Calculated properties

## V2Mn3Al (space group P4/mmm)
PET-OMat-S (machine-learned potential) results
remark: without LO-TO splitting
highest optical phonon frequency at Γ: 330 cm-1